Computed values

## Sc2InGaO6 [R3]
PBEsol results
remark: doubtful: it includes the strain energy of another functional's geometry
energy of mixing ΔE_mix (reference states: ScInO3 and ScGaO3, both in space group R32): -1.893 meV/atom